First-principles data

TaZrC2 [No. 123] by linear response in r2SCAN => electron-phonon coupling strength 0.69
Al4Fe3Mn2 [No. 164] by r2SCAN, at 300 K with vibrations => V(300 K) from r2SCAN with phonon contributions 13.25 Å^3/atom
Hf2Ge [No. 140] by G0W0@r2SCAN => G0W0 electron lifetime at 2 eV 8.9 fs, G0W0 electron inelastic mean free path at 2 eV 3.6 nm, G0W0 electron inelastic mean free path at 5 eV 0.7 nm, G0W0 hole lifetime at 2 eV 5.2 fs, inelastic mean free path (IMFP) of 2 eV holes from G₀W₀ 2.2 nm
Sc2YTe4 [No. 12] by r2SCAN+rVV10 => E_p,mid/E_p,max of the three principal plasma energies 0.77, solar absorptance α_s (flat surface) 70 %, luminous transmittance in daylight (10 nm film) 50 %, plasmonic FOM (−Re ε/Im ε) at 633 nm 0.00, optical reflectance for 633 nm light 29 %, difference in %R between polarizations (λ = 633 nm) 5 points